First-principles data

Within r²SCAN, the (111) face of iron pyrite (FeS2) (outermost layer 3 S, subsurface S) is found to have an electron work function of 5.89 eV.
The (10-11) face of rhombohedral ordered ScSe0.5S0.5 in R3m (outermost layer S, subsurface Sc) was studied in r²SCAN, where its electron work function equals 4.08 eV.